[DFT (r2SCAN)] In₄Se₃S, isolated sheet, +0.8% biaxial strain in its plane: E_strain = 0.985 meV/atom, average in-plane stress (tensile positive) = 0.605 N/m
[LAK] Ca2TiSiO6 in P4/mmm, +1% uniaxial strain along [110], other dimensions held: E_strain = 1.150 meV/atom, σ_uniaxial (tensile > 0) = 3.792 GPa
[PET-OMAD-S (machine-learned potential)] Ag2Cu3InSn2 in Pm, +2% biaxial strain in the (100) plane, other dimensions held: E_strain = 7.229 meV/atom, average in-plane stress (σ_xx + σ_yy)/2 (tensile > 0) = 3.119 GPa
[GFN1-xTB (tight binding)] MoSSe in P6₃mc, +2.25% biaxial strain in the (0001) plane, other dimensions held (remark: doubtful: it relaxed to a cell whose proportions differ from the given one's by over 8%): E_strain = 9.944 meV/atom, average in-plane stress (σ_xx + σ_yy)/2 (tensile > 0) = 3.581 GPa
[PET-OMAD-S+D3(BJ) (machine-learned potential)] ilmenite CdSnO3 in R-3, +2.4% uniaxial strain along [0001], other dimensions held: E_strain = 3.654 meV/atom, σ_uniaxial (tensile > 0) = 3.804 GPa
[PBEsol+U] HgZn₃Se₂Te₂ in P3m1, +3% biaxial strain in the (0001) plane, other dimensions held: E_strain = 15.41 meV/atom, average in-plane stress (σ_xx + σ_yy)/2 (tensile > 0) = 3.003 GPa
[SevenNet-l3i5 (machine-learned potential)] InAl₂As₃ in P3m1, +1.6% uniaxial strain along [0001]: E_strain = 1.793 meV/atom, σ_uniaxial (tensile > 0) = 1.397 GPa
[PET-MAD-S 1.6 (machine-learned potential)] ZrCo₆Ge₆ in P6/mmm, -1.5% biaxial strain in the (0001) plane: E_strain = 6.410 meV/atom, average in-plane stress (σ_xx + σ_yy)/2 (tensile > 0) = -5.499 GPa
[DFT-PBEsol] In₃GaO₆ in R3, -3% biaxial strain in the (0001) plane (remark: doubtful): E_strain = 24.52 meV/atom
[DFT-PBE] CdZn₄S₄Te in R3m, -2% biaxial strain in the (0001) plane: E_strain = 7.199 meV/atom, average in-plane stress (σ_xx + σ_yy)/2 (tensile > 0) = -2.422 GPa
[PET-MAD-S 1.6 (machine-learned potential)] PbSb₂O₆ in P3̄1m, +1.5% biaxial strain in the (11-20) plane: E_strain = 3.287 meV/atom, average in-plane stress (σ_xx + σ_yy)/2 (tensile > 0) = 2.321 GPa
[r²SCAN+D3(BJ)] ZrGeTe₄ in Cmc2₁, -2.4% uniaxial strain along [001]: E_strain = 3.778 meV/atom, σ_uniaxial (tensile > 0) = -1.685 GPa
[BLYP] sphalerite (ZnS), -1.5% biaxial strain in the (001) plane: E_strain = 2.857 meV/atom, average in-plane stress (σ_xx + σ_yy)/2 (tensile > 0) = -1.329 GPa
[MACE-MPA-0 (machine-learned potential)] Re3Ir in I4/mmm, +2% biaxial strain in the (001) plane, other dimensions held: E_strain = 26.14 meV/atom, average in-plane stress (σ_xx + σ_yy)/2 (tensile > 0) = 13.47 GPa
[SevenNet-0 (machine-learned potential)] ZnCd₂WN₄ in Pc, +1.5% biaxial strain in the (001) plane: E_strain = 2.575 meV/atom, average in-plane stress (σ_xx + σ_yy)/2 (tensile > 0) = 1.840 GPa
[PET-OMat-S (machine-learned potential)] BaCeNCl₃ in Ima2, +1.2% biaxial strain in the (001) plane: E_strain = 1.421 meV/atom, average in-plane stress (σ_xx + σ_yy)/2 (tensile > 0) = 0.709 GPa
[PET-OMat-S (machine-learned potential)] ScGe₂SbSe₅, isolated sheet, -1.5% biaxial strain in its plane: E_strain = 2.940 meV/atom, average in-plane stress (tensile positive) = -2.089 N/m
[DFT-PBEsol] zincblende ZnSe in F4̄3m, -3% biaxial strain in the (001) plane: E_strain = 11.42 meV/atom, average in-plane stress (σ_xx + σ_yy)/2 (tensile > 0) = -2.645 GPa
[DFT-PBEsol] In2GaP3 in I-4m2, -2% biaxial strain in the (001) plane: E_strain = 6.345 meV/atom, average in-plane stress (σ_xx + σ_yy)/2 (tensile > 0) = -2.167 GPa
[DFT-PBEsol] zincblende GaSb in F4̄3m, +2% biaxial strain in the (001) plane: E_strain = 5.164 meV/atom, average in-plane stress (σ_xx + σ_yy)/2 (tensile > 0) = 1.535 GPa
[GFN1-xTB (tight binding)] RuCoNi₂Si₈ in Cmmm, +1.5% biaxial strain in the (001) plane: E_strain = 2.539 meV/atom, average in-plane stress (σ_xx + σ_yy)/2 (tensile > 0) = 1.712 GPa
[PBE+D3(BJ)] Hf₃ZrSe₈ in C2/m, -2.4% biaxial strain in the (100) plane, other dimensions held: E_strain = 13.00 meV/atom, average in-plane stress (σ_xx + σ_yy)/2 (tensile > 0) = -3.537 GPa
[Buckingham (force field)] rutile (TiO₂), +3% uniaxial strain along [001], other dimensions held: E_strain = 11.98 meV/atom, σ_uniaxial (tensile > 0) = 12.30 GPa
[DFT-PBE] Na₂BaMgP₂O₈ in P3̄, -1.5% biaxial strain in the (0001) plane: E_strain = 3.769 meV/atom, average in-plane stress (σ_xx + σ_yy)/2 (tensile > 0) = -3.011 GPa